formula	symmetry	method	result
melilite-type Sr2MgGe2O7	-	hybrid DFT (HSE06)	calculated electronic band gap 5.5 eV
tetragonal MgBeSi2P4	#82	DFT (r2SCAN)	crystal density 2.36 g/cm^3; ΔE vs. competing phases 52 meV per atom; atomization energy per atom 3.99 eV/atom